r2SCAN + T-matrix and Boltzmann transport run on monoclinic HfO2 (space group P21/c), Si on Hf's site, charge -2, no free-carrier scattering, 1e20 defects/cm³ (remark: this method missed its lab check on dopants that give free carriers; the host's anharmonic force constants fit less well than usual) finished: average phonon-defect scattering rate at 1.5 THz due to the mass difference only = 0.72 ns⁻¹, average phonon-defect scattering rate at 2 THz due to the mass difference only = 2.2 ns⁻¹, average phonon-defect scattering rate at 3 THz due to the mass difference only = 13 ns⁻¹, average phonon-defect scattering rate at 4 THz due to the mass difference only = 37 ns⁻¹, average phonon-defect scattering rate at 6 THz due to the mass difference only = 51 ns⁻¹, average phonon-defect scattering rate at 8 THz due to the mass difference only = 19 ns⁻¹
r2SCAN + T-matrix and Boltzmann transport run on beta-Ga2O3, substitutional S impurity at the O site (SO), O site (CN = 3, two octahedral Ga neighbors), charge state 0, defect density 1e20 cm^-3 (remark: this method missed its lab check) finished: average phonon-defect scattering rate at 1.5 THz due to the mass difference only = 0.021 ns⁻¹, average phonon-defect scattering rate at 2 THz due to the mass difference only = 0.075 ns⁻¹, average phonon-defect scattering rate at 3 THz due to the mass difference only = 0.32 ns⁻¹, average phonon-defect scattering rate at 4 THz due to the mass difference only = 3.1 ns⁻¹, average phonon-defect scattering rate at 6 THz due to the mass difference only = 12 ns⁻¹
PBEsol (partly with r2SCAN force constants) + T-matrix and Boltzmann transport run on monoclinic ZrO2 (space group P21/c, monoclinic), substitutional H impurity at the O site (HO), 3-fold O site, q = +1, 1e20 cm⁻³ defects, no phonon-carrier scattering (remark: the same calculation in r2SCAN missed its lab check on dopants that give free carriers; the host's anharmonic force constants fit less well than usual) finished: average phonon-defect scattering rate at 1.5 THz due to the mass difference only = 0.016 ns⁻¹, average phonon-defect scattering rate at 2 THz due to the mass difference only = 0.051 ns⁻¹, average phonon-defect scattering rate at 3 THz due to the mass difference only = 0.30 ns⁻¹, average phonon-defect scattering rate at 4 THz due to the mass difference only = 3.6 ns⁻¹, average phonon-defect scattering rate at 6 THz due to the mass difference only = 11 ns⁻¹, average phonon-defect scattering rate at 8 THz due to the mass difference only = 25 ns⁻¹
PBEsol (partly with r2SCAN force constants) + T-matrix and Boltzmann transport run on c-BN, Zn incorporated on the B sublattice, charge state -1, free-carrier scattering neglected, defect concentration 1 × 10²⁰ cm⁻³ (remark: the same calculation in r2SCAN missed its lab check on dopants that give free carriers) finished: average phonon-defect scattering rate at 3 THz due to the mass difference only = 0.55 ns⁻¹, average phonon-defect scattering rate at 4 THz due to the mass difference only = 2.2 ns⁻¹, average phonon-defect scattering rate at 6 THz due to the mass difference only = 24 ns⁻¹, average phonon-defect scattering rate at 8 THz due to the mass difference only = 300 ns⁻¹, average phonon-defect scattering rate at 12 THz due to the mass difference only = 110 ns⁻¹, average phonon-defect scattering rate at 16 THz due to the mass difference only = 68 ns⁻¹
PBEsol (partly with r2SCAN force constants) + T-matrix and Boltzmann transport run on 3C-SiC (space group F-43m), Fe on Si's site, neutral, 1e20 defects/cm³ (remark: the same calculation in r2SCAN missed its lab check; from a small supercell, whose images affect the defect strongly) finished: average phonon-defect scattering rate at 2 THz due to the mass difference only = 0.081 ns⁻¹, average phonon-defect scattering rate at 3 THz due to the mass difference only = 0.50 ns⁻¹, average phonon-defect scattering rate at 4 THz due to the mass difference only = 2.1 ns⁻¹, average phonon-defect scattering rate at 6 THz due to the mass difference only = 30 ns⁻¹, average phonon-defect scattering rate at 8 THz due to the mass difference only = 83 ns⁻¹, average phonon-defect scattering rate at 12 THz due to the mass difference only = 37 ns⁻¹
PBEsol (partly with r2SCAN force constants) + T-matrix and Boltzmann transport run on cubic MgO (space group Fm-3m, cubic), substitutional H impurity at the O site (HO), defects of charge +1 at 1 × 10²⁰ cm⁻³, no scattering by free electrons or holes (remark: the same calculation in r2SCAN missed its lab check on dopants that give free carriers) finished: average phonon-defect scattering rate at 2 THz due to the mass difference only = 0.032 ns⁻¹, average phonon-defect scattering rate at 3 THz due to the mass difference only = 0.15 ns⁻¹, average phonon-defect scattering rate at 4 THz due to the mass difference only = 0.40 ns⁻¹, average phonon-defect scattering rate at 6 THz due to the mass difference only = 1.4 ns⁻¹, average phonon-defect scattering rate at 8 THz due to the mass difference only = 1.6 ns⁻¹, average phonon-defect scattering rate at 12 THz due to the mass difference only = 17 ns⁻¹
HSE06 (partly with r2SCAN force constants) + T-matrix and Boltzmann transport run on zinc-blende AlAs (space group F-43m), Ru on Al's site, charge +1, no free-carrier scattering, 1e20 defects/cm³ (remark: the same calculation in r2SCAN missed its lab check on dopants that give free carriers) finished: average phonon-defect scattering rate at 0.5 THz due to the mass difference only = 0.016 ns⁻¹, average phonon-defect scattering rate at 1 THz due to the mass difference only = 0.34 ns⁻¹, average phonon-defect scattering rate at 1.5 THz due to the mass difference only = 2.9 ns⁻¹, average phonon-defect scattering rate at 2 THz due to the mass difference only = 26 ns⁻¹, average phonon-defect scattering rate at 3 THz due to the mass difference only = 39 ns⁻¹, average phonon-defect scattering rate at 4 THz due to the mass difference only = 25 ns⁻¹
r2SCAN + T-matrix and Boltzmann transport run on alpha-Al2O3 (space group R-3c, rhombohedral), substitutional Na impurity at the Al site (NaAl), defects of charge -2 at 1 × 10²⁰ cm⁻³, no scattering by free electrons or holes (remark: this method missed its lab check on dopants that give free carriers) finished: average phonon-defect scattering rate at 2 THz due to the mass difference only = 0.0015 ns⁻¹, average phonon-defect scattering rate at 3 THz due to the mass difference only = 0.0083 ns⁻¹, average phonon-defect scattering rate at 4 THz due to the mass difference only = 0.029 ns⁻¹, average phonon-defect scattering rate at 6 THz due to the mass difference only = 0.21 ns⁻¹, average phonon-defect scattering rate at 8 THz due to the mass difference only = 1.2 ns⁻¹, average phonon-defect scattering rate at 12 THz due to the mass difference only = 2.3 ns⁻¹
r2SCAN + T-matrix and Boltzmann transport run on zinc-blende GaAs (space group F-43m), F on As's site, neutral, F relaxed off the site, like an interstitial beside a vacancy, 1e20 defects/cm³ (remark: this method missed its lab check) finished: average phonon-defect scattering rate at 0.5 THz due to the mass difference only = 0.0068 ns⁻¹, average phonon-defect scattering rate at 1 THz due to the mass difference only = 0.12 ns⁻¹, average phonon-defect scattering rate at 1.5 THz due to the mass difference only = 0.69 ns⁻¹, average phonon-defect scattering rate at 2 THz due to the mass difference only = 3.7 ns⁻¹, average phonon-defect scattering rate at 3 THz due to the mass difference only = 17 ns⁻¹, average phonon-defect scattering rate at 4 THz due to the mass difference only = 5.7 ns⁻¹
HSE06 (partly with r2SCAN force constants) + T-matrix and Boltzmann transport run on zincblende AlP, substitutional Mg impurity at the Al site (MgAl), defects of charge -1 at 1 × 10²⁰ cm⁻³, no scattering by free electrons or holes (remark: the same calculation in r2SCAN missed its lab check on dopants that give free carriers) finished: average phonon-defect scattering rate at 1 THz due to the mass difference only = 0.00033 ns⁻¹, average phonon-defect scattering rate at 1.5 THz due to the mass difference only = 0.0019 ns⁻¹, average phonon-defect scattering rate at 2 THz due to the mass difference only = 0.0068 ns⁻¹, average phonon-defect scattering rate at 3 THz due to the mass difference only = 0.059 ns⁻¹, average phonon-defect scattering rate at 4 THz due to the mass difference only = 0.34 ns⁻¹, average phonon-defect scattering rate at 6 THz due to the mass difference only = 0.73 ns⁻¹
HSE06 (partly with r2SCAN force constants) + T-matrix and Boltzmann transport run on β-Si3N4, substitutional S impurity at the N site (SN), N 2c site on the threefold axis, +1 charge state, free-carrier scattering neglected, defect concentration 1 × 10²⁰ cm⁻³ (remark: the same calculation in r2SCAN missed its lab check on dopants that give free carriers; this method makes the pure crystal's conductivity far too high) finished: average phonon-defect scattering rate at 2 THz due to the mass difference only = 0.055 ns⁻¹, average phonon-defect scattering rate at 3 THz due to the mass difference only = 0.40 ns⁻¹, average phonon-defect scattering rate at 4 THz due to the mass difference only = 0.91 ns⁻¹, average phonon-defect scattering rate at 6 THz due to the mass difference only = 11 ns⁻¹, average phonon-defect scattering rate at 8 THz due to the mass difference only = 44 ns⁻¹, average phonon-defect scattering rate at 12 THz due to the mass difference only = 26 ns⁻¹
PBEsol (partly with r2SCAN force constants) + T-matrix and Boltzmann transport run on wurtzite BeO (space group P63mc), Zn on Be's site, charge -2, no free-carrier scattering, 1e20 defects/cm³ (remark: the same calculation in r2SCAN missed its lab check on dopants that give free carriers) finished: average phonon-defect scattering rate at 3 THz due to the mass difference only = 3.5 ns⁻¹, average phonon-defect scattering rate at 4 THz due to the mass difference only = 20 ns⁻¹, average phonon-defect scattering rate at 6 THz due to the mass difference only = 340 ns⁻¹, average phonon-defect scattering rate at 8 THz due to the mass difference only = 100 ns⁻¹, average phonon-defect scattering rate at 12 THz due to the mass difference only = 57 ns⁻¹, average phonon-defect scattering rate at 16 THz due to the mass difference only = 75 ns⁻¹
r2SCAN + T-matrix and Boltzmann transport run on diamond (C), N substitutional (NC), defects of charge -1 at 1 × 10²⁰ cm⁻³, no scattering by free electrons or holes (remark: this method missed its lab check on dopants that give free carriers) finished: average phonon-defect scattering rate at 4 THz due to the mass difference only = 0.0012 ns⁻¹, average phonon-defect scattering rate at 6 THz due to the mass difference only = 0.0063 ns⁻¹, average phonon-defect scattering rate at 8 THz due to the mass difference only = 0.022 ns⁻¹, average phonon-defect scattering rate at 12 THz due to the mass difference only = 0.14 ns⁻¹, average phonon-defect scattering rate at 16 THz due to the mass difference only = 0.82 ns⁻¹, average phonon-defect scattering rate at 24 THz due to the mass difference only = 2.8 ns⁻¹
r2SCAN + T-matrix and Boltzmann transport run on rhombohedral ZnInGaO4 (space group R3m, rhombohedral), substitutional Fe impurity at the Ga site (FeGa), ordered configuration, charge state 0, spin S = 5/2, n_def = 1 × 10²⁰ cm⁻³ (remark: this method missed its lab check; leaves out scattering by the defect's spin or reorientation; the real, disordered material conducts heat much less well) finished: average phonon-defect scattering rate at 0.5 THz due to the mass difference only = 0.00022 ns⁻¹, average phonon-defect scattering rate at 1 THz due to the mass difference only = 0.0035 ns⁻¹, average phonon-defect scattering rate at 1.5 THz due to the mass difference only = 0.018 ns⁻¹, average phonon-defect scattering rate at 2 THz due to the mass difference only = 0.055 ns⁻¹, average phonon-defect scattering rate at 3 THz due to the mass difference only = 0.11 ns⁻¹, average phonon-defect scattering rate at 4 THz due to the mass difference only = 0.56 ns⁻¹
PBEsol (partly with r2SCAN force constants) + T-matrix and Boltzmann transport run on B4 ZnO, substitutional Al impurity at the Zn site (AlZn), defects of charge +1 at 1 × 10²⁰ cm⁻³, no scattering by free electrons or holes (remark: the same calculation in r2SCAN missed its lab check on dopants that give free carriers) finished: average phonon-defect scattering rate at 1.5 THz due to the mass difference only = 0.30 ns⁻¹, average phonon-defect scattering rate at 2 THz due to the mass difference only = 0.94 ns⁻¹, average phonon-defect scattering rate at 3 THz due to the mass difference only = 9.2 ns⁻¹, average phonon-defect scattering rate at 4 THz due to the mass difference only = 25 ns⁻¹
r2SCAN + T-matrix and Boltzmann transport run on zincblende Ge0.5Si0.5 (space group F-43m, cubic), substitutional O impurity at the Ge site (OGe), ordered structure, neutral defect, O relaxed off-site, resembling an interstitial–vacancy pair, defect concentration 1×10²⁰ cm⁻³ (remark: this method missed its lab check; the real, disordered material conducts heat much less well) finished: average phonon-defect scattering rate at 0.5 THz due to the mass difference only = 0.0058 ns⁻¹, average phonon-defect scattering rate at 1 THz due to the mass difference only = 0.092 ns⁻¹, average phonon-defect scattering rate at 1.5 THz due to the mass difference only = 0.47 ns⁻¹, average phonon-defect scattering rate at 2 THz due to the mass difference only = 1.6 ns⁻¹, average phonon-defect scattering rate at 3 THz due to the mass difference only = 13 ns⁻¹, average phonon-defect scattering rate at 4 THz due to the mass difference only = 54 ns⁻¹
r2SCAN + T-matrix and Boltzmann transport run on cubic GaSb, substitutional Al impurity at the Ga site (AlGa), charge state 0, 1×10²⁰ defects per cm³ (remark: this method missed its lab check) finished: average phonon-defect scattering rate at 0.5 THz due to the mass difference only = 0.0070 ns⁻¹, average phonon-defect scattering rate at 1 THz due to the mass difference only = 0.14 ns⁻¹, average phonon-defect scattering rate at 1.5 THz due to the mass difference only = 1.9 ns⁻¹, average phonon-defect scattering rate at 2 THz due to the mass difference only = 9.3 ns⁻¹, average phonon-defect scattering rate at 3 THz due to the mass difference only = 1.4 ns⁻¹
HSE06 (partly with r2SCAN force constants) + T-matrix and Boltzmann transport run on wurtzite AlN, substitutional P impurity at the Al site (PAl), defect charge -2, P in a relaxed off-site position, scattering by free carriers excluded, 1e20 defects per cm³ (remark: the same calculation in r2SCAN missed its lab check on dopants that give free carriers) finished: average phonon-defect scattering rate at 2 THz due to the mass difference only = 0.0026 ns⁻¹, average phonon-defect scattering rate at 3 THz due to the mass difference only = 0.014 ns⁻¹, average phonon-defect scattering rate at 4 THz due to the mass difference only = 0.049 ns⁻¹, average phonon-defect scattering rate at 6 THz due to the mass difference only = 0.38 ns⁻¹, average phonon-defect scattering rate at 8 THz due to the mass difference only = 2.4 ns⁻¹, average phonon-defect scattering rate at 12 THz due to the mass difference only = 2.9 ns⁻¹
r2SCAN + T-matrix and Boltzmann transport run on zinc-blende BP (space group F-43m), La on B's site, neutral, La relaxed off the site, 1e20 defects/cm³ (remark: this method missed its lab check; rough, as an atom is too loosely held to be harmonic) finished: average phonon-defect scattering rate at 1.5 THz due to the mass difference only = 0.75 ns⁻¹, average phonon-defect scattering rate at 2 THz due to the mass difference only = 3.0 ns⁻¹, average phonon-defect scattering rate at 3 THz due to the mass difference only = 37 ns⁻¹, average phonon-defect scattering rate at 4 THz due to the mass difference only = 570 ns⁻¹, average phonon-defect scattering rate at 6 THz due to the mass difference only = 100 ns⁻¹, average phonon-defect scattering rate at 8 THz due to the mass difference only = 73 ns⁻¹
r2SCAN + T-matrix and Boltzmann transport run on diamond-cubic Ge (space group Fd-3m), Sb on Ge's site, charge +1, no free-carrier scattering, 1e20 defects/cm³ (remark: this method missed its lab check on dopants that give free carriers) finished: average phonon-defect scattering rate at 0.5 THz due to the mass difference only = 0.0051 ns⁻¹, average phonon-defect scattering rate at 1 THz due to the mass difference only = 0.10 ns⁻¹, average phonon-defect scattering rate at 1.5 THz due to the mass difference only = 0.92 ns⁻¹, average phonon-defect scattering rate at 2 THz due to the mass difference only = 9.6 ns⁻¹, average phonon-defect scattering rate at 3 THz due to the mass difference only = 8.8 ns⁻¹, average phonon-defect scattering rate at 4 THz due to the mass difference only = 3.1 ns⁻¹
HSE06 (partly with r2SCAN force constants) + T-matrix and Boltzmann transport run on zincblende InAs (space group F-43m, cubic), substitutional Si impurity at the As site (SiAs), defects of charge -1 at 1 × 10²⁰ cm⁻³, no scattering by free electrons or holes (remark: the same calculation in r2SCAN missed its lab check on dopants that give free carriers) finished: average phonon-defect scattering rate at 0.5 THz due to the mass difference only = 0.0089 ns⁻¹, average phonon-defect scattering rate at 1 THz due to the mass difference only = 0.18 ns⁻¹, average phonon-defect scattering rate at 1.5 THz due to the mass difference only = 2.0 ns⁻¹, average phonon-defect scattering rate at 2 THz due to the mass difference only = 5.3 ns⁻¹
PBEsol (partly with r2SCAN force constants) + T-matrix and Boltzmann transport run on diamond cubic Si, Zn substitutional (ZnSi), 1×10^20 uncharged defects per cm³, each with 2 unpaired electrons (remark: the same calculation in r2SCAN missed its lab check; leaves out scattering by the defect's spin or reorientation; rough, as its electronic state depends on the k-points) finished: average phonon-defect scattering rate at 1 THz due to the mass difference only = 0.062 ns⁻¹, average phonon-defect scattering rate at 1.5 THz due to the mass difference only = 0.38 ns⁻¹, average phonon-defect scattering rate at 2 THz due to the mass difference only = 1.7 ns⁻¹, average phonon-defect scattering rate at 3 THz due to the mass difference only = 47 ns⁻¹, average phonon-defect scattering rate at 4 THz due to the mass difference only = 46 ns⁻¹, average phonon-defect scattering rate at 6 THz due to the mass difference only = 28 ns⁻¹
HSE06 (partly with r2SCAN force constants) + T-matrix and Boltzmann transport run on cassiterite (SnO2), substitutional Nb impurity at the Sn site (NbSn), defects of charge +1 at 1 × 10²⁰ cm⁻³, no scattering by free electrons or holes (remark: the same calculation in r2SCAN missed its lab check on dopants that give free carriers; the change in the bonds probably reaches beyond the atoms calculated) finished: average phonon-defect scattering rate at 1.5 THz due to the mass difference only = 0.038 ns⁻¹, average phonon-defect scattering rate at 2 THz due to the mass difference only = 0.14 ns⁻¹, average phonon-defect scattering rate at 3 THz due to the mass difference only = 1.1 ns⁻¹, average phonon-defect scattering rate at 4 THz due to the mass difference only = 6.9 ns⁻¹, average phonon-defect scattering rate at 6 THz due to the mass difference only = 9.7 ns⁻¹, average phonon-defect scattering rate at 8 THz due to the mass difference only = 5.5 ns⁻¹
PBEsol (partly with r2SCAN force constants) + T-matrix and Boltzmann transport run on zinc-blende InP (space group F-43m), Sn on In's site, charge +1, no free-carrier scattering, 1e20 defects/cm³ (remark: the same calculation in r2SCAN missed its lab check on dopants that give free carriers) finished: average phonon-defect scattering rate at 0.5 THz due to the mass difference only = 7.1e-05 ns⁻¹, average phonon-defect scattering rate at 1 THz due to the mass difference only = 0.0018 ns⁻¹, average phonon-defect scattering rate at 1.5 THz due to the mass difference only = 0.029 ns⁻¹, average phonon-defect scattering rate at 2 THz due to the mass difference only = 0.14 ns⁻¹, average phonon-defect scattering rate at 3 THz due to the mass difference only = 0.016 ns⁻¹